Simulation summary

When the etch reaction LiF(s) + Hhfac(g) → Li(hfac)(g) + HF(g) of LiF bulk phase (Fm-3m) is calculated with HSE06-D3(BJ)//r2SCAN+rVV10 (remark: only r2SCAN+rVV10 has a lab check's verdict), the ΔE_rxn per atom removed (overall reaction) is 1.99 eV.

We ran B2GP-PLYP-D3(BJ)//ωB97X-D3(BJ) on the polar dissociation of an isolated RuH₂(CO)₂ molecule to RuH₂(CO)⁻ and CO⁺ by electron impact (remark: not checked against measurements) and found that its thermodynamic threshold (T = 0 K) is 14.74 eV.

We ran PBE0-D3(BJ)//ωB97X-D3(BJ) on the dipolar dissociation (DD) channel e⁻ + Rh(O)H₂ → H⁻ + [Rh(O)H]⁺ + e⁻ (gas phase) (remark: not checked against measurements) and found that its thermodynamic threshold (T = 0 K) is 10.87 eV.

When the [Sn(OH)₅(H₂O)]⁻(aq) → [Sn(OH)₅]⁻(aq) step (octahedral → TBP, both in the singlet state) (liquid water as the balancing species) is calculated with PBE0-D3(BJ)/SMD//B3LYP-D4 with no outer waters (remark: not checked against measurements), the ΔG° at 25 °C is -7.2 kJ mol⁻¹.

When the first transition state in the aqueous cleavage of the Si-H bond of Si(SiH3)(SnH3)(OH)-H (a cluster model of SiGeSn) by HF (3 further explicit waters, etchant at 1 mol/L, associative path; at this point: Si-F forms and 2 H transfers) is calculated with B3LYP-D4/C-PCM, the silicon–hydrogen separation along the bond to the leaving group is 1.481 Å, the imaginary frequency (absolute value) is 190 cm⁻¹, the Si-F distance (forming bond) is 2.121 Å and the angle of the bond being formed to the leaving-group bond is 82 deg.

When the reaction As-Se + H2O → As-OH + H-Se of one molecule with one As-Se bond in As₂Se₃ (amorphous) (one representative site, d(As–Se) = 2.43 Å, ∠As–Se–As = 98°, attacked As bound to 3 Se, leaving Se to 2 As) is calculated with r2SCAN+rVV10 (remark: barely checked against measurements; a learned potential made the glass; probably about 0.2 eV too low, to judge by coupled cluster on molecules), the energy of the activated complex relative to the free gas and the bare glass is 1.27 eV and the barrier to reaction from the molecule's energetically most favourable state beside the bond is 1.57 eV.

When the Mn_Al substitution at the CSL Σ5 (310)[001] symmetric tilt boundary in θ CuAl₂ (solute coverage of one atom per 0.91 nm²) is calculated with RPBE (remark: not checked against measurements), the effect of solute on work of separation, per solute atom, Rice-Wang (positive = cohesion-enhancing, negative = embrittling), ground-state solute site on either fracture surface is 0.18 eV.

When the oxygen–zirconium neutral-atom pair in isolation (lowest unrestricted SCF solution located) is calculated with scalar-relativistic r2SCAN, the 2M_S at R = 1.2 Å is 2, the 2M_S at R = 1.3 Å is 2, the 2M_S at R = 1.4 Å is 2 and the 2M_S at R = 1.5 Å is 2.